Computed values

## Ge on Si's site near the interface of SiO2 on Si0.75Ge0.25(001) strained to Si, 3.0 Å into the amorphous SiO2 from interface 1, at a site bonded to 4 O
HISS results
remark: one site in one model; shallow levels aren't counted
stable charge state q for E_F anywhere in the Si₀.₇₅Ge₀.₂₅ band gap: 0.00 e